| Crystal | Case | Functional | Remark | Nearest-neighbour distance from a substitution site to the rest of the slab [Å] |
|---|---|---|---|---|
| ordered NbAs₁.₅P₀.₅ | (010)-oriented film, approximately 8 Å thick, indexed in the ordered unit cell, with Si on the outermost As sites | DFT-PBEsol | doubtful: the cells may differ in a second way, such as a distortion that only some of them made, so their differences needn't come from the stated change | 2.541 |